formula	case	functional	remark	result
elementary step SiCl4* → SiCl3* + Cl* at the Co/Si-terminated (100) surface of CoSi	-	rev-vdW-DF2	not checked against measurements	reaction energy (each species adsorbed separately) -1.24 eV
scission of surface-bound CNH into surface-bound NH and a carbon adatom on the Ni/Si termination of NiSi(111)	-	rev-vdW-DF2	not checked against measurements; the surface itself rearranges	reaction energy (each species adsorbed separately) -0.39 eV
the reaction Si2Cl6* → SiCl2SiCl3* + Cl* on Si-terminated PtSi(011) (axes b < a < c)	-	RPBE//rev-vdW-DF2	not checked against measurements	reaction energy (each species adsorbed separately) -1.31 eV
the reaction CH3CHOH* → CH3COH* + H* on Rh(111)	-	r2SCAN+rVV10//rev-vdW-DF2	not checked against measurements; the slab's lower magnetic state isn't used	reaction energy (each species adsorbed separately) -0.33 eV
Si27C18O45H54 model of porous organosilicate glass (SiCOH) with two methyls for every three silicon atoms	reaction Si-O + HCl → Si-Cl + H-O of one molecule with one Si-O bond, avg. over 3 typical bond sites	r2SCAN on r2SCAN+rVV10 geometries	the same calculation in r2SCAN+rVV10 missed its lab check on reaction energies; the glass is a bond-switching model	reaction energy (from the free gas and the empty glass, negative if favourable) 0.65 eV
SiFI2(ads) → SiFI(ads) + I(ads) on Si-terminated RhSi(011) (MnP type, axes b < a < c)	-	rev-vdW-DF2	not checked against measurements	reaction energy (each species adsorbed separately) -0.56 eV
reaction Mo(CH2CHCH2)Cp(CO)* → MoCp(CO)* + CH2CHCH2* on Mo(321)	-	optB88-vdW//rev-vdW-DF2	this method puts whole depositions too far uphill	reaction energy (each species adsorbed separately) -0.86 eV
otherwise Cl-saturated Si(001)(2×1)	reaction Cl* + H* → HCl(g) (recombinative desorption) at the two atoms of one dimer (Si-Cl and Si-H), slab model with a 2.36 nm² lateral cell	RPBE//r2SCAN+rVV10	not checked against measurements	reaction energy (to the separated products) 2.37 eV; reaction energy (to the adsorbed products, before desorption) 2.27 eV; desorption energy of the gaseous product 0.11 eV
the reaction SiCl3* → SiCl2* + Cl* on W(110)	-	rev-vdW-DF2	not checked against measurements	reaction energy (each species adsorbed separately) -0.83 eV
H-covered Ge(111)	reaction H(g) + H* → H2(g) (abstraction by a radical) at a surface Ge atom, 1.25 nm² cell	HSE06-D3(BJ)//r2SCAN+rVV10	not checked against measurements	reaction energy (from the separated reactants to the separated products) -1.39 eV; reaction energy (from the separated reactants to the adsorbed products, before desorption) -1.44 eV; desorption energy of the gaseous product 0.05 eV
bare Ru(0001)	reaction [C4H9S]* + MoO2Cl2 → Cl* + [C4H9S]MoO2Cl* at a full inhibitor layer of butanethiol (bound by BuSH → C4H9S* + ½ H2; 5.7 per nm²), 1.57 nm² cell	optB88-vdW//r2SCAN+rVV10	not checked against measurements; the separated products may be too high	reaction energy (from the separated reactants to the separated products) 1.41 eV
hydrogen transfer from adsorbed MoO(OH)Cl2 to the Si-terminated (10-11) surface of hexagonal MoSi2 to form adsorbed MoO2Cl2	-	RPBE//rev-vdW-DF2	this method puts whole depositions too far uphill	reaction energy (each species adsorbed separately) -0.67 eV
BHOC(CF3)(CHC(CF3)(O))(a) → BOC(CF3)(CHC(CF3)(O))(a) + H(a) on copper(111)	-	rev-vdW-DF2	not checked against measurements	reaction energy (each species adsorbed separately) 0.10 eV
AlN(0001) with a mixed 3:1 NH2:NH3 termination, one group on every top Al atom	reaction NH2* + EtOH → OEt* + NH3 (EtOH = ethanol), 1.00 nm² of surface per supercell	r2SCAN+rVV10	not checked against measurements; the gaseous product is hardly bound there; the polar slab has an unscreened field	reaction energy (from the separated reactants to the adsorbed products) 2.27 eV
Si0.5Ge0.5(100)-2×1 capped with one F per dimer atom	etch step (*Ge)2(*GeF)SiF + H(g) → (*Ge)2SiHF + *GeF• (H• breaking the Si-Ge dimer bond, from the Si side), one Si at the site coordinated before the step to F at 1.59 Å and Ge at 2.38, 2.39 and 2.46 Å, 1.22 nm² simulation cell	HSE06-D3(BJ)//r2SCAN+rVV10 with a ωB97M-V cluster correction	not checked against measurements; one random arrangement of the alloy	reaction energy (from the separated reactants to the product) -1.87 eV
methylated amorphous SiO2 with 2.8 × 10¹⁴ Si-CH3/cm² and 1.4 × 10¹⁴ OH/cm² (SiOCH model)	reaction OH* + Hthd → thd* + H2O (Hthd = 2,2,6,6-tetramethyl-3,5-heptanedione (enol)), 1.45 nm² of surface per supercell	r2SCAN+rVV10	not checked against measurements; one patch of a glass that a learned potential made; the slab may have a lower form	reaction energy (from the separated reactants to the separated products) -0.09 eV
the reaction Al(dmap)(CH3)2* → Al(CH3)2* + dmap* on Al-terminated θ-CuAl2(001)	dmap: 1-dimethylamino-2-propoxide	optB88-vdW//rev-vdW-DF2	this method puts whole depositions too far uphill	reaction energy (each species adsorbed separately) 0.40 eV
elementary step CH3CH(CH)CH3* → CH3CH(C)CH3* + H* at the Al/Ni-terminated (110) surface of NiAl	-	rev-vdW-DF2	not checked against measurements	reaction energy (each species adsorbed separately) -0.33 eV
chlorinated (0001) surface of α-Al2O3 bearing 5.1 terminal chlorine atoms and 5.1 bridging OH groups per square nanometer	etch step *AlCl + *OH + HF(g) + HF(g) → *AlCl-F + HF(g) + H2O(g) (HF turning OH into H2O, with a second HF as the proton's relay), simulation box with 1.37 nm² in-plane area	HSE06-D3(BJ)//r2SCAN+rVV10	not checked against measurements; the product is barely a minimum	reaction energy (from the separated reactants to the adsorbed products, before desorption) 0.60 eV
clean TiN(100)	reaction Hf(NMe2)4 → C8H23HfN4* + H* (by C-H scission, on the surface's metal atoms; Hf(NMe2)4 = tetrakis(dimethylamido)hafnium), 1.16 nm² of surface per supercell	optB88-vdW//r2SCAN+rVV10	not checked against measurements	reaction energy (from the separated reactants to the adsorbed products) -2.57 eV
CH2OH* → CH2* + OH* on Al/Ir-terminated IrAl(110)	-	RPBE//rev-vdW-DF2	not checked against measurements	reaction energy (each species adsorbed separately) -0.15 eV
amorphous Si44O66 (SiOₓ, x = 1.5)	reaction Si-O + HF → Si-F + H-O of one molecule with one Si-O bond, attack on Si bonded to 3 O and 1 Si at one representative 1.63 Å bond, leaving O bonded to 2 Si, 146° bond angle at that O	r2SCAN on r2SCAN+rVV10 geometries	the same calculation in r2SCAN+rVV10 missed its lab check on reaction energies; the glass is a bond-switching model	reaction energy (from the free gas and the empty glass, negative if favourable) 0.26 eV
a-TiO2 slab with 4.1 surface OH per nm²	reaction AcOH → OAc* + H* (by O-H scission; AcOH = acetic acid), 1.46 nm² of surface per supercell	ωB97M-V//r2SCAN+rVV10	not checked against measurements; one patch of a glass that a learned potential made	reaction energy (from the separated reactants to the adsorbed products) -1.23 eV
elementary step SiCl2* → SiCl* + Cl* at the Si/Ti-terminated (0001) surface of Ti5Si3	-	rev-vdW-DF2	not checked against measurements; the program warned about an electronic state	reaction energy (each species adsorbed separately) -0.86 eV